PET-OMat-S (machine-learned potential) run on Ir4Pt5 in I4/mmm finished: bulk modulus = 266 GPa
PET-OMat-S (machine-learned potential) run on Ta2V2CrRh in P-1 finished: bulk modulus = 208 GPa
MACE-MPA-0 (machine-learned potential) run on V3IrN in Pm-3m finished: bulk modulus = 224 GPa
PBEsol run on Na2SiN2 in C2/m finished: bulk modulus = 41 GPa
GFN1-xTB (tight binding) run on Rh7Li in Fm-3m finished: bulk modulus = 188 GPa
GFN1-xTB (tight binding) run on Cu8Ru in I4/mmm finished: bulk modulus = 78 GPa
PET-OMat-S (machine-learned potential) run on Cr3Hf2Ta3C8 in P2/m finished: bulk modulus = 247 GPa
BEEF-vdW run on CuTlSe2 in P-4m2 finished: bulk modulus = 41 GPa